Simulation summary

Within r2SCAN+U, FePO3F in Cmc21, No. 36 is found to have a theoretical Eg (direct) of 3.14 eV.
Within HSEsol, KSr4O4F in I4/m, No. 87 is found to have a theoretical Eg (direct) of 5.09 eV and a crystal density of 4.61 g cm⁻³.
Within HSE06, dicesium telluride in P63/mmc, No. 194 is found to have a theoretical Eg (direct) of 2.45 eV and a theoretical fundamental gap including spin–orbit effects of 2.31 eV. As measured, Cs2Te (Pnma) has a band gap of 3.3 eV and a band gap of 3.2 eV (p-type).
MoSeO5 in Cm, No. 8 was studied in r2SCAN, where its theoretical Eg (direct) equals 2.62 eV.